Ba5Cu2Cr2O7Te2 in I4/mmm by r2SCAN => heat of formation -2.18 eV atom⁻¹
NaZr2TaC2O2 in R-3m, (0001) surface by r2SCAN => WF 2.60 eV
As2S3 in R-3m by vdW-DF-cx => heat of formation -0.14 eV atom⁻¹ [observed: As2S3 (orpiment, P21/c): formation enthalpy -0.199 eV/atom (298.15 K)]
Ru3IrTe8 in No. 148 by r2SCAN => average volume per atom 22.3 Å^3/atom